First-principles data

Compound	Space group	Case	Theory	Remark	Result
amorphous InGaZnO<sub>4</sub> generated with a cooling rate of 3 K/ps	-	O atom (bonded to 1 In, 1 Ga and 1 Zn; 3.33 Å from the defect) at interstitial H (charge -1; as H on metal; nearest metals In at 1.8 Å, Zn at 2.5 Å, Ga at 2.9 Å, In at 3.1 Å and Ga at 3.1 Å)	LAK on r2SCAN geometries	such values missed their lab check; a learned potential made the glass; usually not the lowest form at this charge; includes a lasting rearrangement of the glass	¹⁷O quadrupole coupling constant (C_Q) 4.78 MHz
triply charged cation [Fe(C<sub>6</sub>H<sub>15</sub>NO<sub>3</sub>)(H<sub>2</sub>O)<sub>5</sub>]³⁺ in water	-	octahedral, sextet, ligand bound by 1 alcohol O, protonated at alcohol O ×2 and amine N; ligand, in any protonation state: triethanolamine	ωB97M-V/SMD//B3LYP-D4 with no outer waters	-	HOMO energy -10.677 eV; ε<sub>LUMO</sub> (orbital may be diffuse) -1.362 eV; continuum-model energy of solvation -1588.5 kJ mol⁻¹; dipole moment about the center of mass 2.66 D
fluorine substituting for oxygen in amorphous indium zinc oxide with In:Zn = 1:3	-	at an O site originally bonded to In at 2.08 Å, In at 2.11 Å, Zn at 2.15 Å, In at 2.35 Å	HISS	a learned potential made the glass; not checked against measurements; one site in one model	Fermi level, counted upwards from the conduction band minimum, at which the ion takes two electrons and parts into a neutral O vacancy and a distant ion (charge +1) 0.36 eV
grain-boundary diffusion of Zr along the (11-21)[1-100] symmetric tilt boundary of hcp Ru	-	-	RPBE	the same calculation in r2SCAN missed its lab check	ΔE for moving the solute from its most stable bulk Ru site to the segregation site (negative = downhill) -0.50 eV
SiO<sub>2</sub>(10-10) (α-quartz) hydroxylated with 7.6 vicinal silanols per nm²	-	Al atom (in C2H6Al; bonded to 2 C, and to 2 O of the surface) of the adsorbed product of the step O-H* + AlMe3 → O-AlMe2* + CH4, coverage 0.76 per nm²	r2SCAN on r2SCAN+rVV10 geometries	the product may have lower forms	Al Bader charge (ground state) 2.37 e; Bader charge on core-ionised Al, counting the hole's positive charge 2.56 e; adsorbate Bader electron gain in the core-hole state (overstates charge transfer) 0.22
aqueous-phase [Cu(C<sub>7</sub>H<sub>5</sub>O<sub>3</sub>)(OH)]−	-	linear, singlet, ligand bound by 1 carboxyl O, protonated at phenolic O; ligand, in any protonation state: salicylate	ωB97M-V/SMD//B3LYP-D4 with no outer waters	-	HOMO energy -8.561 eV; ε<sub>LUMO</sub> (orbital may be diffuse) 0.803 eV; continuum-model energy of solvation -230.3 kJ mol⁻¹; dipole moment about the center of mass 11.80 D
pristine (110) facet of rutile-type SnO<sub>2</sub>	-	C atom (in C2H6N; bonded to 3 H and N; one of 2 alike) of reacted HfCp(NMe2)3 (split into C9H17HfN2 (on O) and C2H6N (on Sn)), coverage 0.78 per nm²	r2SCAN ΔSCF on r2SCAN+rVV10 geometries	not checked against measurements; other products may be lower	C 1s BE shift with respect to C attached to 3 H and one N in the free CpHf(NMe2)3 molecule 0.23 eV; initial-state contribution to ΔE<sub>B</sub>(C 1s), referenced to the C site with one N and 3 H neighbors in Hf(C5H5)(NMe2)3(g) 1.41 eV; final-state term of ΔE<sub>B</sub>(C 1s) relative to C bonded to 3 H and N in gaseous Hf(C5H5)(NMe2)3 -1.18 eV
HZO	#7	Ti at the Hf position (TiHf), net spin 1 μB at charge +1 and 0 μB at charge 0	HISS	the same atoms are lower as another defect; the host itself traps this carrier about as well; this method missed its lab check	E(+1/0) - E<sub>VBM</sub> 1.02 eV; donor ionization energy (+1/0) 5.48 eV
hydroxylated wurtzite ZnO(0001) surface with 5.6 OH per nm² in bridge sites	-	O atom (in C2H7InNO; bonded to H and In) of the adsorbed product of the step O-In(NMe2)2* + H2O → O-In(NMe2)(OH)* + HNMe2 (earlier: In(NMe2)3 monomer binds at O-H and loses NMe2 as HNMe2), coverage 0.92 per nm²	PBEsol ΔSCF on r2SCAN+rVV10 geometries	not checked against measurements; the slab has an unscreened polarization field; the product may have lower forms	oxygen 1s core-electron binding energy shift (ΔCEBE) from O bonded to 2 H in gaseous H<sub>2</sub>O -5.73 eV
aqueous cleavage of the Si-O bond of Si(OH)3-OAs(OH)2 (a cluster model of arsenic-doped oxide) by HF with HCl	-	3 further explicit waters, etchant at 1 mol/L, its parts already together, associative path	ωB97M-V/SMD//B3LYP-D4	this method missed its lab check	Gibbs energy change ΔG for forming the prereaction complex from the separated reactants at 25 °C 9.2 kJ mol⁻¹; activation free energy ΔG‡ from the isolated reactants to TS1 at 25 °C (H transfer with formation of the Si-F bond) 42.8 kJ mol⁻¹; Gibbs free energy of the first intermediate (adduct) relative to the separated reactants at 25 °C 13.0 kJ mol⁻¹; Gibbs free energy of the second intermediate (adduct) relative to the separated reactants at 25 °C 29.2 kJ mol⁻¹; Gibbs free energy change for forming the third intermediate (adduct) from the isolated reactants at 25 °C 10.8 kJ mol⁻¹; relative Gibbs energy of TS4 (Si-O bond breaking, 25 °C, separated reactants set to zero) 23.0 kJ mol⁻¹
bare MgO(100)	-	ordered monolayer of the alcohol C12H26O (R-OH → RO* + H*, R = dodecyl, H* on a surface anion), 3.79 molecules per nm², 1 per cell	rev-vdW-DF2	this kind of calculation missed its lab check; such changes were mostly too negative; protons moved, so the layer isn't quite the equation's product	surface-dipole contribution to the work function change on coating (vacuum-level step, no band bending) -0.50 eV
In-Ga-Zn oxide (amorphous, 3:1:2 metal atomic ratio)	-	O atom (bonded to 3 In and 1 Ga; to 2 In and 1 Ga without the defect; 2.79 Å from the defect) at interstitial H (charge -1; as a hydroxyl; nearest metals Ga at 2.3 Å, Zn at 2.5 Å, In at 2.6 Å, In at 2.8 Å and Zn at 2.8 Å)	DFT-r2SCAN	such values missed their lab check; a learned potential made the glass; it may ionize in a larger cell; metals trap two of the electrons, and in HSE06 such forms are almost never as stable as charge +1	¹⁷O quadrupole coupling constant (C_Q) -3.01 MHz; η<sub>Q</sub> 0.54